Within GGA-PBEsol, a 2-atom Mo cluster on bare TaC(100) (lowest form found, unreacted with the surface) (remark: the same calculation in r2SCAN+rVV10 missed its lab check) is found to have a per-atom dissociation energy of the supported cluster into isolated adatoms of 1.14 eV, an energy to remove one atom from the cluster as an isolated adatom of 2.27 eV, an E_f/atom, referenced to the bulk metal of 1.99 eV and a binding energy per atom relative to free atoms (positive = bound) of 5.13 eV.
Within ωB97M-V without VV10//ωB97X-D3(BJ), gaseous GaMe(NiPr2) (name: (diisopropylamido)(methyl)gallium) (remark: not checked against measurements) is found to have a mean static electronic polarizability ⟨α⟩ of 19.8 Å^3.